DFT results

At the r²SCAN+D4 level, GeSb4Se4 (space group P-3m1) shows an average volume per atom of 27.5 A^3/atom.
According to r2SCAN meta-GGA, the (011) surface of ZrSn2 (space group Fddd) has a vacuum work function of 3.85 eV.
According to HSE06 hybrid DFT, Ca2ScGaO5 (space group Pnma) has an average volume per atom of 13.0 A^3/atom.
According to r2SCAN meta-GGA, Sc2Ti6C7 (space group C2/m) has a compression modulus of 194 GPa.
At the r2SCAN meta-GGA level, LiLaPd6B (space group F-43m) shows an average volume per atom of 15.7 A^3/atom.
At the HSE06 hybrid DFT level, BaAl4O7 (space group Pmn21) shows a theoretical band gap Eg of 6.06 eV.
At the r2SCAN meta-GGA level, BeB10C4 (space group C2) shows a net spin moment of 0.00 μB/atom.
According to r²SCAN+U, FeAl10Mo9O30 (space group P1) has a mass density of 4.67 g/cm^3 and an energy relative to competing phases of 93 meV/atom.
According to GGA-PBEsol, a (0001) slab of Ti3W2B4C4 (space group R-3m) has a vacuum work function of 6.27 eV.
According to r2SCAN meta-GGA, RuZnSn (space group Cmcm) has an average volume per atom of 16.1 A^3/atom.
At the r2SCAN meta-GGA level, carbon at an interstitial site (C_i) in ScHf5Pd16Si7 (space group I4mm) shows an Eb of one added C atom of 1.61 eV, a volume occupied by a single inserted C atom of -0.3 Å^3 and a M_tot(host cell + one C atom) − M_tot(host cell) of 0.00 Bohr magnetons.
According to r2SCAN meta-GGA, CsSc3ReRuSn (space group I4/mmm) has a net spin moment of 0.00 μB/atom.